At the r²SCAN level, Sc2GaP (Cmcm) shows a lowest antisite pair formation energy of 3.33 eV.
According to r2SCAN+rVV10, HfTe (R-3m) has an exfoliation energy of 33.4 meV/Å² and an exfoliation energy excluding the vdW contribution of 7.97 meV/Å².
According to r²SCAN, the (010) Ho5Os2Te2 surface (Cmcm) has a WF of 4.61 eV.
At the r2SCAN+rVV10 level, La4Ir2Br (R-3m) shows a cell volume per atom of 31.6 Å³/atom.
At the r2SCAN+rVV10 level, Zn4Si2O7(OH)2·H2O (Imm2) shows a magnetization M of 0.00 μB per atom.
According to r²SCAN, Ag2BeSnS4 (I-4) has a formation enthalpy of -0.55 eV per atom.
At the r2SCANh level, Ca23PdSn4O32 (Cmmm) shows a D_calc of 3.92 g/cm^3 and an energy relative to the most stable decomposition products of 32 meV/atom.
At the r²SCAN level, La18Mn8AuSb36 (C2) shows a cell volume per atom of 29.5 Å³/atom.
According to HSE06, CaSbS2Br (Pnma) has a calculated E_gap of 2.39 eV.
According to r2SCAN+rVV10, La2Cu2Al (P4/mbm) has a magnetization M of 0.00 μB per atom.
According to HSE06 with spin-orbit coupling, Ti8O13 (R-3) has a calculated E_gap of 0.54 eV.
At the r2SCAN+U level, Li3Cr2VO6 (C2/m) shows a bulk modulus K of 136 GPa.
At the r²SCAN level, LaPt3As (P4/nmm) shows a modulus of rigidity of 61 GPa and an E of 161 GPa.
According to r2SCAN+rVV10, the (110) Zr3Pd3Sb4 surface (I-43d) has a specific surface energy of 1.36 J m-2.
According to GW (G₀W₀@r2SCAN), CsTbMgTe3 (Cmcm) (start: r²SCAN) (remark: 4f levels left out) has a calculated E_gap of 3.24 eV.
According to r²SCAN, Zr2Pd3Cu (P4mm) has a D_calc of 9.34 g/cm^3, an energy relative to the most stable decomposition products of -9 meV/atom, an E_coh of 5.26 eV per atom and a density of states at the Fermi level of 0.30 per eV per atom.
According to r2SCAN+rVV10, spinel NiRh2S4 has a bulk modulus K of 141 GPa.
According to r²SCAN, Au2CdBi (P-6m2) has a calculated E_gap of 0.00 eV.
At the a search for surface states (r2SCAN+rVV10) level, InGa3N4 (Cm) (face: (0 1 0)) shows a calculated energy range of the band gap covered by surface states of 0.04 eV, a calculated energy by which filled surface states extend into the bandgap of 0.00 eV and a calculated intrusion of empty surface bands into the bulk gap of 0.04 eV.
According to r²SCAN, TlY17Ir6O36 (P1) has a modulus of rigidity of 38 GPa and an E of 105 GPa.
According to r²SCAN, the (01-15) surface of ScTi2N2 (R-3m) has a WF of 3.46 eV.
According to r2SCAN+rVV10, Ba2Ge2Se5 (Pnma) has a magnetization M of 0.00 μB per atom.
According to r²SCAN, Hf2Al4C5 (R-3m) has an elongation ratio of the Wulff shape of 1, a Wulff shape flatness of 1.466, a dominant facet family's share of the equilibrium crystal shape (ECS) area of 61 %, a weighted surface energy γ̄ (Wulff shape) of 1.53 J m-2, a formation energy of a 5 nm nanoparticle of -0.363 eV per atom and an equilibrium morphology sphericity of 0.82.
At the r2SCAN+U level, HfV2O6 (Pbcn) shows a cell volume per atom of 10.1 Å³/atom.